formula & space group & case & functional & remark & result \\
\hline
amorphous In-Ga-Zn oxide (In:Ga:Zn = 2:3:1) & - & In atom (bonded to 6 O; 3.74 Å from the defect) at an O vacancy (charge +2; the missing O was bonded to 2 In and 2 Ga; nearest metals Ga at 2.4 Å, In at 2.5 Å, Ga at 2.6 Å, In at 2.9 Å and In at 3.6 Å) & DFT-r2SCAN & such values missed their lab check, which had only other elements; a learned potential made the glass; the sign means little, as η is near 1 & C_Q(¹¹⁵In) 293 MHz; EFG asymmetry parameter η 0.96 \\
ZnSnO3 in the amorphous state & - & reaction Zn-O + NH3 → Zn-NH2 + H-O of one molecule with one Zn-O bond, at a representative 1.91 Å Zn–O bond, with the attacked Zn coordinated by 4 O, and the leaving O by 2 Zn and 1 Sn at 103° and 117° to that bond & rev-vdW-DF2 on r2SCAN+rVV10 geometries & not checked against measurements; a learned potential made the glass; other bonds change too; the search is unsure in glasses with a metal; includes a lasting rearrangement of the glass & pre-reactive complex energy relative to the separated reactants (free molecule and empty glass) 1.99 eV \\
wurtzite gallium mononitride & P63mc, No. 186 & Fe–Ge defect pair (Fe_Ga–Ge_Ga), charge +1, spin 5/2, about Cs symmetry, nucleus: Ga with 4 N at 1.94 to 1.95 Å, 3.18 Å from the atom with the most spin, mean of 2 alike & DFT-HSE06 & the isotropic part lacks core polarization & isotropic hf interaction constant a of ⁶⁹Ga 5.41 MHz; ⁶⁹Ga anisotropic hyperfine parameter b (A∥ = a + 2b) 0.98 MHz \\
w-aluminium nitride & - & Zn–vacancy defect pair (Zn_Al–V_N), spin-polarized, total moment 0 μB at charge state +2 and 1 μB at charge state +1 & HISS + one-dimensional multiphonon theory with HSE06 coupling & such values missed their lab check badly, and real capture can be far faster & hole capture cross section by direct multiphonon emission at room temperature for the defect in charge state +1 2e-19 cm² \\
hydroxylated m-ZrO2(-111) slab carrying 4.5 bridging OH groups per square nanometre & - & reaction O-Zr(NMe2)3* → O-ZrH(NMe2)2* + MeN=CH2 (β-hydride elimination; following O-H* + Zr(NMe2)4 → O-Zr(NMe2)3* + HNMe2; the grafted Zr is bonded to two O of the surface), periodic cell with a 1.33 nm² cross section & RPBE//r2SCAN+rVV10 & not checked against measurements & reaction barrier 2.04 eV; back-reaction barrier from the surface-bound products 0.23 eV; overall energy barrier including desorption (largest rise from any state to a subsequent one) 2.04 eV \\
monolayer GaSe-type InS on a polar α-In2Se3-type In2S3 monolayer & - & polarization away from InS (GaSe prototype), InS on the sixfold surface of the polar layer, 1×1 on 1×1 supercells, polar layer strained to fit & r2SCAN+rVV10 & not checked against measurements & interlayer binding energy 15.51 meV/Å²; interlayer separation measured between the facing planes of atoms 2.980 angstrom; electric potential of the vacuum above relative to the vacuum below -1.585 V; electron transfer from the polar layer to GaSe-type InS -1.35 ×10¹² cm⁻² \\
GaP & F-43m & Mg on Ga's site at the Ga core of the 30° Shockley partial, Burgers vector 1/6⟨112⟩, line along ⟨110⟩, glide plane (111), core structure: glide set, with its core atoms paired along the line, one defect per 15.4 Å of line & DFT-r2SCAN & - & nearest-neighbor distance of Mg in bulk, q = -1 2.46 angstrom; Löwdin charge of Mg in the bulk, charge state -1 1.44 e \\
clean Ru(0001) surface & - & C atom (bonded to 2 H, C and Si) of intact adsorbed (3-aminopropyl)triethoxysilane, θ = 0.63 nm⁻² & PBEsol ΔSCF on r2SCAN+rVV10 geometries & its lab check passed, but had no case like this & BE(C 1s) relative to the Fermi edge with single-line experimental calibration 284.51 eV \\
Al7BN8 & Cm & Nb on Al's site, an ordered alloy, on the 4b site with 4 N neighbours at a mean 1.90 Å & DFT-r2SCAN & the spin is unsure & unpaired-spin count for q = +2 0.0; unpaired-spin count for q = +1 1; unpaired-spin count for q = -2 2; Nb site-projected magnetic moment inside the PAW augmentation sphere, defect charge +1 0.62 Bohr magnetons; Nb site-projected magnetic moment inside the PAW augmentation sphere, defect charge -2 1.17 Bohr magnetons \\
unsupported 5-cation-layer Hf0.5Zr0.5O2 (-111) slab cleaved from the monoclinic P21/c phase & - & layer-by-layer Hf/Zr alternation, 4 O-to-NH substitution(s) per surface in a 44 Å² cell & r2SCAN+rVV10 & not checked against measurements; sensitive to the arrangement of H; the k-mesh can miss a band edge & electron affinity from the bulk CBM, averaged over both surfaces 0.70 eV \\
SiO2 on the polar faces of 4H-SiC & - & added C atom (bonded to 1 C at 1.37 Å and 2 Si at 1.77 to 1.79 Å; 6.8 Å into the 4H-SiC from the interface at the Si face (0001) of 4H-SiC) at interstitial C (charge 0; spin moment 2 μB; 6.8 Å into the 4H-SiC from the interface at the Si face (0001) of 4H-SiC) in a stack & DFT-HSE06 & one small model of the interface & ground-state IAO charge of C -0.64 e \\
cubic trimolybdenum silicide & Pm-3n, No. 223 & structure type Cr3Si, shear plane (011), shear direction [100], other σij = 0 & RPBE & - & shear stress (true) at 1.4% applied shear strain 1.49 GPa; shear stress (true) at 3.5% applied shear strain 3.74 GPa; shear stress (true) at 7% applied shear strain 7.42 GPa; shear stress (true) at 10.5% applied shear strain 10.9 GPa; shear stress (true) at 14% applied shear strain 14.1 GPa; shear stress (true) at 17.5% applied shear strain 16.8 GPa \\
aqueous Ge-O scission with HF as the etching species (GeH(SiH3)2-OH cluster for SiGe) & - & extra explicit waters: 3, etchant: 1 M, mechanism: associative & ωB97M-V/C-PCM//B3LYP-D4 & this method missed its lab check & Gibbs free energy of association of the separated reactants into the reactant complex at 25 °C 18.0 kJ mol⁻¹; ΔG‡(TS1) relative to separated reactants (Ge–F formation + 4 H transfers, 25 °C) 68.1 kJ mol⁻¹; relative Gibbs energy of the intermediate adduct (25 °C, separated reactants taken as zero) -0.5 kJ mol⁻¹; Gibbs free energy change from the separated reactants to the product complex at 25 °C 3.4 kJ mol⁻¹ \\
amorphous multicomponent oxide with In, Ga and Zn cations in a mole ratio of 1:2:1 & - & Ga atom (bonded to 4 O; to 5 O without the defect; 2.38 Å from the defect) at interstitial H (charge +1; as a hydroxyl; nearest metals Ga at 2.3 Å, Ga at 2.4 Å, In at 2.8 Å, Ga at 2.9 Å and In at 3.0 Å) & LAK on r2SCAN geometries & such values missed their lab check; a learned potential made the glass; includes a lasting rearrangement of the glass & ⁷¹Ga quadrupolar coupling constant C_Q 9.8 MHz \\
individual Sn adatom at the Pt(111) B-step with triangular microfacets & - & - & transition-state theory on PBEsol & the same calculation in r2SCAN+rVV10 missed its lab check on barriers; the prefactor is assumed, and may be tenfold off & interlayer mass-transport rate per path, exchange mechanism, downward, at 25 °C 0.20 s⁻¹; interlayer mass-transport rate per path, exchange mechanism, downward, at 100 °C 82 s⁻¹; interlayer mass-transport rate per path, exchange mechanism, downward, at 250 °C 76000 s⁻¹; interlayer mass-transport rate per path, exchange mechanism, downward, at 400 °C 3.3e+06 s⁻¹ \\
trigonal niobium subnitride & P-31m, No. 162 & interstitial Pd diffusion & PBEsol on r2SCAN geometries & not checked against measurements; a lower, disordered structure isn't counted & migration energy in the (001) plane 0.90 eV; migration barrier in all three dimensions 2.48 eV; solution energy at the highest saddle point, relative to bulk Pd 6.36 eV \\
wurtzite zinc monoxide & - & Al–Mg defect pair (Al_Zn–Mg_Zn), charge +1, Cs symmetry, local vibrational mode: the 9th highest of 9, in a phonon gap & DFT-r2SCAN & - & kinetic energy distribution (KED) fraction for the Mg atom in the defect 0.04; vibration angle of the defect's Al atom with respect to the c-axis 55 degrees \\
splitting of surface-bound RhF6 into surface-bound RhF5 and F on the Al/Rh-terminated (110) face of RhAl already carrying 15.8 adsorbed rhodium atoms per square nanometer & - & simulation cell of 1.01 nm² in the surface plane & r2SCAN+rVV10//rev-vdW-DF2 & the same calculation in rev-vdW-DF2 missed its lab check on clean surfaces' barriers; the surface itself rearranges & ETS relative to the gas-phase reactant -4.84 eV \\
V_Si near the Al2O3/Si(001) interface & - & 8.6 Å into the Si from interface 2, the lower (001) face of Si against Al2O3, at a site bonded to 4 Si & DFT-HSE06 & one site in one model; one charge is only metastable; a nearby site is lower; a lower state of another sort isn't counted; this method missed its lab check & thermodynamic charge-state transition energy (+2/+1) from the top of the silicon valence band -0.24 eV; trap level depth Ec − Et for the +2/+1 transition, relative to Ec of silicon 1.37 eV; Fermi level above the amorphous Al2O3 VBM at which charge states +2 and +1 have equal formation energy 3.16 eV; (+2/+1) charge transition level below the CBM of amorphous Al2O3 2.28 eV \\
the aqueous cleavage of the Ge-S bond of GeH2(OH)-SGeH3 (a cluster model of GeS2) by water & - & 3 further explicit waters, in pure water, associative path & ωB97M-V/SMD//B3LYP-D4 & this method missed its lab check & Eel(TS1) − Eel(separated reactants) for Ge–O bond formation with 2 H transfers 45.8 kJ mol⁻¹ \\
one Ca atom on a substrate-free InSe single layer with an isolated Se vacancy in the uppermost Se plane & - & at the top of the penetration barrier & r2SCAN+rVV10 & - & energy penalty for distorting the sheet 2.93 eV \\
baddeleyite-type hafnium(IV) oxide & - & C–W defect pair (C_O–W_Hf), charge +1, spin 1/2, on the O site with 4 Hf at a mean 2.20 Å, about C1 symmetry, nucleus: O with 1 W at 1.96 Å and 2 Hf at 2.15 to 2.16 Å, 2.62 Å from the atom with the most spin & DD-PBE0 on HSE06 geometries & this charge is never the stable one & ¹⁷O Fermi contact term -10.1 MHz; ¹⁷O dipolar hyperfine coupling T (A∥ = a_iso + 2T) -5.14 MHz; CQ(¹⁷O) -3.13 MHz; net unpaired spin inside the atomic Voronoi polyhedron 0.029 electrons \\
tetragonal Nb4N3 & I4/mmm, No. 139 & V_Nb–O complex, the lowest of the inequivalent Nb sites, O next to 5 Nb, host N displaced off the lattice sites, including the vacancy's formation, O taken from H2O with release of H2, removed Nb referred to the pure element & r2SCAN+rVV10 on rescaled r2SCAN geometries & not checked against measurements & solution energy without ZPE correction 0.11 eV; solution energy including r2SCAN zero-point energy -0.12 eV \\
AlH(CH3)/CoAl(110) adsorption system (Al/Co-terminated, 14.3 Al/nm² preadsorbed) & - & simulation cell of 0.91 nm² in the surface plane & r2SCAN+rVV10//rev-vdW-DF2 & the same calculation in rev-vdW-DF2 missed its lab check on clean surfaces; the slab's lower magnetic state isn't used & ΔE_form with Al(s) and CH4(g) as reference states -0.06 eV; E_ads − E_ads(clean surface), positive if weaker 1.72 eV \\